DFT results

hexagonal rubidium nickel sulfide (Rb2Ni3S4) (space group #194)
functional: DFT-r2SCAN
E above hull: 0.0 meV atom⁻¹
cohesive energy (E_coh): 3.91 eV/atom
density: 3.77 g cm⁻³

tetragonal yttrium palladium antimonide (Y3Pd12Sb) (space group #123)
functional: DFT-r2SCAN
Y 4d electron count per atom (filled states): 2.0
normalized first moment of the occupied Y 4d projected density of states about EF: -2.81 eV
Pd 4d electron count per atom (filled states): 9.3
normalized first moment of the occupied Pd 4d projected density of states about EF: -2.71 eV
Sb 5s electron count per atom (filled states): 1.6
normalized first moment of the occupied Sb 5s projected density of states about EF: -9.94 eV

tetragonal intermetallic Hf3Ag2 (space group #139)
functional: DFT-r2SCAN
Hf 5d electron count per atom (filled states): 3.1
normalized first moment of the occupied Hf 5d projected density of states about EF: -1.57 eV
Ag 4d electron count per atom (filled states): 9.7
normalized first moment of the occupied Ag 4d projected density of states about EF: -5.49 eV

Na3Li2AgCl6 (space group C2/m)
functional: r2SCAN with spin–orbit coupling
VB spin splitting: 0.00 meV
linear-in-k valence-band spin-splitting parameter: 0.00 eV Å
energy separation of the spin-split conduction bands: 0.00 meV
conduction band spin splitting parameter αc: 0.00 eV Å

hexagonal trirubidium phosphide (space group #194)
functional: r2SCAN+rVV10
⟨V_Bader⟩(Rb): 33.6 Å^3
⟨V_Bader⟩(P): 56.9 Å^3

monoclinic C9H8BrIOSe (space group #4)
functional: r2SCAN+rVV10
ΔE(VB1–VB2): 0.10 eV

cubic silver indium antimonide (Ag4InSb) (space group #216)
functional: DFT-r2SCAN
density of states at the Fermi level: 0.32 per eV per atom

monoclinic intermetallic Fe13Co2 (space group #12)
functional: DFT-r2SCAN
site-resolved magnetic moment (Co): 1.94 μB